4-atom Zn cluster on TiN(111) capped by 1 ML O occupying the N sites of the following layer, lowest-energy geometry found, no chemical reaction with the support by RPBE (remark: the same calculation in r2SCAN+rVV10 missed its lab check; a larger cell may hold a lower, longer shape; an idealized termination) -> energy gain per atom on clustering of isolated adatoms (positive if clustering is favourable) 0.28 eV, detachment energy of one atom to an isolated adatom 0.46 eV, energy per atom above the bulk-metal reference 0.45 eV, E_bind per atom, free-atom reference (positive = stable) 0.29 eV, binding energy relative to separate adsorbed clusters of 2 and 2 atoms (positive if bound) 1.04 eV